DFT results

| Crystal | Symmetry | Method | Enthalpy of formation [eV atom⁻¹] |
|---|---|---|---|
| intermetallic Ag3Al | Fm-3m | r2SCAN | -0.01 |
| Ra2MgF6 (radium magnesium fluoride) | P-3m1 | r2SCAN | -4.01 |
| Na3SbSeS3 | R3m | PBEsol | -0.76 |
| KY(TeO3)2 | P21/c | r2SCAN | -2.02 |
| Li3NbO4 (lithium niobium oxide) | C2 | r2SCAN | -2.62 |
| intermetallic Zr2PtGa2 | P4/mbm | r2SCAN | -0.92 |
| LuZnAlC2 (lutetium zinc aluminum carbide) | P3m1 | r²SCAN+rVV10 | -0.30 |
| intermetallic Ca2MgAl3 | R-3m | r2SCAN | -0.28 |